Computed values

[r2SCAN meta-GGA] trigonal AgCuAl3 in P3m1, neutral Al-site vacancy (12-fold site), supercell size: 30 atoms: DOS within ~0.4 eV of EF = 0.261 states/eV per atom
[DFT (PBE)] orthorhombic nickel monosilicide in Pmmn, Zn substituting for Ni, 12.5% Zn doping, +0.75% biaxial strain in the (001) plane: DOS within ~0.4 eV of EF = 0.385 states/eV per atom
[DFT (PBE)] tetragonal Sr2TiRuO6 in P4/mmm: DOS within ~0.4 eV of EF = 0.347 states/eV per atom
[DFT (PBE)] Hf5CP4 in I4/m: DOS within ~0.4 eV of EF = 0.361 states/eV per atom